Computed values

Sn6Pb5Si5 (P3m1)
functional: HLE17
average DOS within approximately ±0.4 eV of the Fermi level: 0.234 states/eV per atom

W3GaC2 (P6_3/mmc, No. 194)
functional: revTPSS
average DOS within approximately ±0.4 eV of the Fermi level: 0.612 states/eV per atom

W4VB6 (Cmmm, No. 65), keeping the Ta4VB6 lattice
functional: rev-vdW-DF2
average DOS within approximately ±0.4 eV of the Fermi level: 0.450 states/eV per atom

W3Cr3C2N4 (P3m1, No. 156)
functional: MS-B86bl
average DOS within approximately ±0.4 eV of the Fermi level: 0.530 states/eV per atom
spin polarisation of the electronic states near the Fermi level: 35.73 %
maximum site-projected spin moment: 2.862 μ_B

Ru2Ir9Co (P4/mmm, No. 123), P = 4.5 GPa
functional: PBEsol
average DOS within approximately ±0.4 eV of the Fermi level: 0.971 states/eV per atom
spin polarisation of the electronic states near the Fermi level: -0.44 %
maximum site-projected spin moment: 0.497 μ_B

Zr2VAl3 (R-3m, No. 166), spins antiparallel between neighbouring (10-11) planes
functional: r2SCAN
average DOS within approximately ±0.4 eV of the Fermi level: 0.701 states/eV per atom
maximum site-projected spin moment: 1.360 μ_B

FeAg2Cu3Sn6 (P3m1)
functional: rSCAN
average DOS within approximately ±0.4 eV of the Fermi level: 0.422 states/eV per atom
spin polarisation of the electronic states near the Fermi level: -17.12 %
maximum site-projected spin moment: 2.541 μ_B

La4Zn4Mg3In (Pm)
functional: PBEsol
average DOS within approximately ±0.4 eV of the Fermi level: 0.868 states/eV per atom

Nb4IrRhAl6 (P-3m1)
functional: r2SCAN
average DOS within approximately ±0.4 eV of the Fermi level: 0.529 states/eV per atom

Fe3Mn2Pt4Cu3 (P2/m, No. 10)
functional: PBEsol
average DOS within approximately ±0.4 eV of the Fermi level: 0.923 states/eV per atom
spin polarisation of the electronic states near the Fermi level: -11.29 %
maximum site-projected spin moment: 3.107 μ_B

ZrMo3S8 (Imm2, No. 44), (010)-plane biaxial strain: +1%
functional: r²SCAN+D3(BJ)
remark: doubtful: the average over energy may be far from the value at the Fermi level itself, and can even change the other way
average DOS within approximately ±0.4 eV of the Fermi level: 0.273 states/eV per atom

Ti2NbMoSe8 (Cm), +0.5% biaxial strain in the (100) plane
functional: rVV10
average DOS within approximately ±0.4 eV of the Fermi level: 0.609 states/eV per atom
spin polarisation of the electronic states near the Fermi level: 10.17 %
maximum site-projected spin moment: 0.429 μ_B
energy relative to the unstrained structure: 0.484 meV/atom
average in-plane stress (σ_xx + σ_yy)/2 (tensile > 0): 0.740 GPa

Ga3B3As4Bi2 (P3m1, No. 156)
functional: LDA
average DOS within approximately ±0.4 eV of the Fermi level: 0.226 states/eV per atom

Hf4AlC3 (P6_3/mmc, No. 194)
functional: MS-PBEl
average DOS within approximately ±0.4 eV of the Fermi level: 0.215 states/eV per atom

Ba3Ta2CrO9 (P-3m1, No. 164), ε_[0001] = +1%, uniaxial
functional: HSE06
average DOS within approximately ±0.4 eV of the Fermi level: 0.107 states/eV per atom
spin polarisation of the electronic states near the Fermi level: -90.06 %
maximum site-projected spin moment: 2.449 μ_B

TiSn3S5Te3 (P3m1, No. 156)
functional: r²SCAN+D3(BJ)
average DOS within approximately ±0.4 eV of the Fermi level: 0.312 states/eV per atom

MnNi10 (C2/m, No. 12)
functional: r2SCAN
average DOS within approximately ±0.4 eV of the Fermi level: 0.970 states/eV per atom
spin polarisation of the electronic states near the Fermi level: -67.42 %
maximum site-projected spin moment: 3.513 μ_B

VSb3S8 (R-3m, No. 166)
functional: r²SCAN+D3(BJ)
average DOS within approximately ±0.4 eV of the Fermi level: 0.259 states/eV per atom
spin polarisation of the electronic states near the Fermi level: 3.68 %
maximum site-projected spin moment: 1.807 μ_B

MgZr2ScRu2 (I4mm, No. 107)
functional: r2SCAN
average DOS within approximately ±0.4 eV of the Fermi level: 0.571 states/eV per atom

Hf2Ni4ZnGa (P-31m, No. 162)
functional: r2SCAN
average DOS within approximately ±0.4 eV of the Fermi level: 0.557 states/eV per atom
ΔE relative to the P-3m1 configuration: -0.406 meV/atom

ordered Hf0.75Ti0.25P (P2/c, No. 13)
functional: r2SCAN
average DOS within approximately ±0.4 eV of the Fermi level: 0.485 states/eV per atom
energy per atom referenced to the P-6m2 structure: 79.59 meV/atom

Zr3Pt4Ge4 (Immm, No. 71), keeping the Zr3Ni4Ge4 lattice
functional: PBEsol
average DOS within approximately ±0.4 eV of the Fermi level: 0.286 states/eV per atom

VMo3B4 (P-1, No. 2)
functional: HSE06
average DOS within approximately ±0.4 eV of the Fermi level: 0.387 states/eV per atom

Mg3WNi12 (P4/mmm, No. 123)
functional: PBEsol
average DOS within approximately ±0.4 eV of the Fermi level: 0.962 states/eV per atom
spin polarisation of the electronic states near the Fermi level: -30.24 %
maximum site-projected spin moment: 0.441 μ_B